Cu2GePd6 (C2/m, #12) by r2SCAN meta-GGA → cell parameter a 8.252 Å, lattice parameter b 3.983 Å, lattice parameter c 7.918 Å
Ag2Pd9Sc (P4/mmm, #123), neutral Sc_Pd (site 3 of 4), relative to the pure elements, supercell of 24 atoms by HSE06 hybrid DFT (remark: doubtful: it includes the strain energy of another functional's geometry) → formation enthalpy -3.23 eV
Ru2Rh2Co3 (R3m), (11-20) surface, 6.5 Å film by r2SCAN meta-GGA (remark: doubtful) → surface energy σ 2.49 J/m2
K2Pb2Ge2O7 (P-3), (10-10) surface, 15.0 Å film by r2SCAN+rVV10 → surface energy σ 0.79 J/m2
Ni3Al (Pmmn), (100) surface, 8.1 Å film by MACE-MPA-0 (machine-learned potential) → surface energy σ 2.02 J/m2
Co5Rh3Ru4 (P3m1, #156), Pd_Ru (site 1 of 4), 8.33% Pd doping by GGA-PBEsol → density of states within about 0.4 eV of the Fermi energy 1.197 states/eV per atom, spin polarisation of the electronic states near the Fermi level -0.76 %, M_tot per cell 20.69 Bohr magnetons, largest on-site spin moment 1.728 Bohr magnetons
In3GaAl4N8 (Cm), neutral Al vacancy (site 3 of 4), 32-atom cell by r2SCAN meta-GGA → average outward relaxation of the first-neighbor shell around the defect 0.246 Å, largest displacement magnitude among host-lattice atoms 0.321 Å
AlCa2Rh3 (R-3m, #166), neutral Al_Ca, relative to the pure elements, supercell of 24 atoms by r2SCAN meta-GGA → formation enthalpy 0.42 eV
BPt3 (P6322, #182), Se_B, on 1 of 6 sublattice sites by WC (remark: doubtful: it includes the strain energy of another functional's geometry) → energy of substitution 2.66 eV
PtSi2Ti (Pmn21, #31), (1 0 0) surface plane, film 10.0 angstroms in thickness by GGA-PBEsol (remark: doubtful: the reference from which the result counts may be unsound) → surface energy σ 1.27 J/m2
silver metaborate (I-42d, #122), P_O, on 1 of 16 sublattice sites by r2SCAN+D3(BJ) → energy of substitution 3.87 eV
In2Ga2Se5Te (Cm), sheet, 1 layer by rVV10 (remark: doubtful) → ionization potential (IP) 5.79 eV